m-zirconium oxide, pair made of a Mg atom occupying a Zr lattice site and a N atom occupying an O lattice site, charge +2, spin 1/2, on the O site with 3 Zr at a mean 2.09 Å, about C1 symmetry, nucleus: Zr with 7 O at 2.04 to 2.47 Å, 3.54 Å from the atom with the most spin by PBEsol on HSE06 geometries -> quadrupole coupling eQVzz/h of ⁹¹Zr -47.5 MHz, net spin on the atom (in its Voronoi cell) 0.005 electrons